Computed values

baddeleyite-type HfO2, copper–tin complex (Cu_{i}–Sn_{Hf}), charge +1, atom: Sn with 7 O at 2.05 to 2.54 Å and 1 Cu at 2.54 Å, part of the defect / r2SCAN ΔSCF (remark: such values missed their lab check, which had only other elements) / core-level Sn 3d binding-energy shift (relative to Sn on Hf's site at charge 0): 0.25 eV / initial-state part of the Sn 3d shift (relative to Sn on Hf's site at charge 0): 0.31 eV / final-state (screening) part of the Sn 3d shift (relative to Sn on Hf's site at charge 0): -0.06 eV